DFT results

4H-SiC, under biaxial strain of -1% in the (11-20) plane | PBE | total energy per atom referenced to zero strain: 3.648 meV atom⁻¹ | average in-plane stress (tensile positive): -5.471 GPa
InGaSSe (space group P3m1, trigonal), ε_biax = +3.6% in the (0001) plane, all other strains zero | PBE+D3(BJ) | total energy per atom referenced to zero strain: 19.48 meV atom⁻¹ | average in-plane stress (tensile positive): 3.157 GPa
YAlO₃ (space group R-3c, rhombohedral), under biaxial strain of +1% in the (0001) plane | PBE | total energy per atom referenced to zero strain: 3.007 meV atom⁻¹ | average in-plane stress (tensile positive): 4.598 GPa
MgZn₄O₅ (space group Cm, monoclinic), ε_biax = +2% in the (100) plane, all other strains zero | SevenNet-l3i5 (machine-learned potential) | total energy per atom referenced to zero strain: 8.727 meV atom⁻¹ | average in-plane stress (tensile positive): 5.436 GPa
HfSnO₄ (space group Cmmm, orthorhombic), +2% [100] uniaxial strain | PBE | total energy per atom referenced to zero strain: 4.600 meV atom⁻¹ | axial stress under uniaxial loading (tensile positive): 6.019 GPa
CaTiSiO₅ (space group C2/c, monoclinic), ε_biax = +4.5% in the (100) plane, all other strains zero | SevenNet-0 (machine-learned potential) | total energy per atom referenced to zero strain: 44.61 meV atom⁻¹ | average in-plane stress (tensile positive): 12.26 GPa
nitratine (NaNO₃) (space group R-3c, rhombohedral), -1% [11-20] uniaxial strain | PBEsol | total energy per atom referenced to zero strain: 0.211 meV atom⁻¹ | axial stress under uniaxial loading (tensile positive): -0.395 GPa
ZrAl3-type Pd₃Tl (space group I4/mmm, tetragonal), ε_biax = +1.5% in the (110) plane, all other strains zero | PET-OMAD-S (machine-learned potential) | total energy per atom referenced to zero strain: 7.260 meV atom⁻¹ | average in-plane stress (tensile positive): 4.658 GPa
rutile-type ZrO₂ (space group P4₂/mnm, tetragonal), under biaxial strain of -2.4% in the (100) plane | rigid-ion Morse (force field) | total energy per atom referenced to zero strain: 14.95 meV atom⁻¹ | average in-plane stress (tensile positive): -7.843 GPa
SiGe (space group R-3m, rhombohedral), +0.5% [0001] uniaxial strain | LDA | total energy per atom referenced to zero strain: 0.257 meV atom⁻¹ | axial stress under uniaxial loading (tensile positive): 0.821 GPa
LaIr2 (space group Fd-3m), +1.2% uniaxial strain along [110] | SevenNet-l3i5 (machine-learned potential) | total energy per atom referenced to zero strain: 1.191 meV atom⁻¹ | axial stress under uniaxial loading (tensile positive): 1.630 GPa
SnWO₅ (space group Pm, monoclinic), -1.2% [100] uniaxial strain | PBE | total energy per atom referenced to zero strain: 1.026 meV atom⁻¹ | axial stress under uniaxial loading (tensile positive): -1.949 GPa